DFT results

Calculations on a single quintuple layer of In2SeTe2 in the α-In2Se3 type with Te-In-Se-In-Te atomic sheets from the bottom (polar initial geometry, 4-coordinated metal lower and 6-coordinated metal upper, then relaxed) with HSE06 on r2SCAN+rVV10 geometries (remark: not checked against measurements) yield an out-of-plane 2D polarization (positive upward) of -10.14 pC/m and an electrostatic potential step (vacuum above minus below) of -1.145 V. With HSE06 on r2SCAN+rVV10 geometries, we obtain for single-layer CuLaP2Se6 with the CuInP2S6 structure (up-polarized, optimized from a polar initial structure) (remark: not checked against measurements; another form is lower than the polar one) an out-of-plane 2D polarization (positive upward) of 0.140 pC/m and an electrostatic potential step (vacuum above minus below) of 0.016 V.